DFT results

Ti3Sn2Sb2 (C2/m)
functional: DFT-PBEsol
a-axis lattice constant: 13.56 Å
b-axis lattice constant: 4.212 Å
lattice parameter c: 5.551 Å
volumetric mass density: 6.775 g/cm^3
mean nearest-neighbour (NN) spacing: 2.780 Å
lattice angle β of the conventional cell: 105.0 deg